Task: estimate the r2SCAN+rVV10 result for hexagonal ordered Zr0.5Ti0.5Te (P-6m2, no. 187).
Answer: ΔE_f -0.90 eV/atom

Task: estimate the GGA-PBEsol result for tetragonal YB5C (P4mm, no. 99).
Answer: density 3.92 g/cc and electronic density of states at the Fermi level N(E_F) 0.26 per eV per atom

Task: estimate the r²SCAN result for cubic RuScSb (F-43m, no. 216).
Answer: ω_log (r2SCAN) 12.7 meV, London magnetic penetration depth of the defect-free crystal from r2SCAN 64 nm, r2SCAN superconducting coherence length in the clean limit 13 nm, relative spread of the superconducting gap Δ_k across the Fermi surface in r2SCAN 15 % and λ⟨ω²⟩ (r2SCAN) 285 meV²

Task: estimate the r2SCAN+rVV10 result for orthorhombic Pt2PdIr2Li5 (Amm2, no. 38).
Answer: atomic volume 13.3 A^3/atom

Q: What does r2SCAN+rVV10 give for Hg2AsBr (Pmma)?
A: The ΔE_f is -0.24 eV/atom.

Q: What does r2SCAN+rVV10 give for cubic bismuth telluroiodide (BiTeI) (F-43m, no. 216)?
A: The density is 6.44 g/cc, the decomposition energy (negative if stable) is 19 meV/atom and the cohesive energy (E_coh) is 2.56 eV/atom.
When BiTeI (P3m1) is measured, the density is 6.91 g/cm³ (experimental density).

Task: estimate the HSE result for tetragonal Zn2RbAsTe (P4/mmm, no. 123).
Answer: atomic volume 27.8 A^3/atom

Q: What does r²SCAN give for mercury indium sulfide thiospinel?
A: The high-frequency dielectric constant is 7.71, the lowest zone-centre optical mode frequency is 46 cm^-1, the maximum zone-center phonon frequency with LO-TO splitting is 351 cm^-1 and the average frequency of the IR-active modes is 81 cm^-1.

Q: What does r²SCAN give for tetragonal barium calcium tungstate (Ba2CaWO6) (I4/m, no. 87)?
A: The ΔE_f is -3.07 eV/atom.

Q: What does r2SCAN+rVV10 give for LaBr4O2(ClO2) (Pc) (remark: without LO-TO splitting)?
A: The highest Γ-point phonon frequency is 793 cm^-1.

Q: What does r2SCAN, averaged at 300 K give for tetragonal Lu2O2IBr (P4/nmm, no. 129)?
A: The mean hole effective mass m_h* is 0.69 m_e.

Task: estimate the r2SCAN+rVV10 result for monoclinic BiRb2Cl3F2 (P2_1/m, no. 11).
Answer: lowest zone-centre optical mode frequency 18 cm^-1 and maximum zone-center phonon frequency with LO-TO splitting 406 cm^-1

Q: What does r2SCAN+rVV10 give for orthorhombic barium bromide?
A: The magnetic moment per atom is 0.00 Bohr magnetons per atom.

Task: estimate the r2SCAN+rVV10 result for orthorhombic AlCuNa2Sb2 (Ibam, no. 72).
Answer: calculated bandgap energy 0.25 eV

Task: estimate the GGA-PBEsol result for triclinic ZnWO4·H2O (P-1, no. 2).
Answer: ΔE_f -1.65 eV/atom

Q: What does PBEsol, from the optical spectrum give for tetragonal Hg4Mg5Sb (P4/mmm, no. 123) (wavelength: 633, thickness: 10)?
A: The Drude plasma frequency is 8.42 eV.

Q: What does r²SCAN give for cubic Al3Zn (Pm-3m, no. 221)?
A: The spectral width of the hyperbolic region is 0.00 eV, the chroma C* is 2, the L* is 94, the CIELAB a* is -1, the b* is -2 and the smallest eigenvalue of the plasma frequency tensor is 11.86 eV.

Q: What does GGA-PBEsol give for fluorite-type ScH2 (Fm-3m)?
A: The αK_T (PBEsol, 300 K) is 2.03 MPa/K and the absolute value of the mean linear thermal expansion coefficient at 300 K (PBEsol) is 7.3 ppm/°C.

Task: estimate the r²SCAN result for trigonal Al2Ga4O9 (P-3c1, no. 165).
Answer: electron effective mass for density of states calculations 0.31 m_e, smallest principal value of the conduction-band effective mass tensor 0.32 m_e, electron effective mass in the heaviest direction 0.32 m_e, CB to CB+1 separation ΔE at the CBM k-point 1.41 eV, hole density-of-states effective mass 7.62 m_e and lowest hole effective mass in any crystal direction 2.14 m_e

Q: What does r²SCAN give for AsPO4 (Cc)?
A: The ΔE_f is -1.85 eV/atom.

Q: What does r2SCAN+rVV10 give for orthorhombic BeCsH3 (Pmmn, no. 59)?
A: The atomic volume is 16.9 A^3/atom.

Q: What does r²SCAN give for Ba2P (Pnma)?
A: The atomic volume is 35.3 A^3/atom.

Task: estimate the r2SCAN+rVV10, averaged at 300 K result for rhombohedral Mg3GeSe4 (R3m, no. 160).
Answer: mean hole effective mass m_h* 0.04 m_e

Q: What does r²SCAN give for alpha-ZrNI (Pmmn)?
A: The high-frequency dielectric constant is 5.94.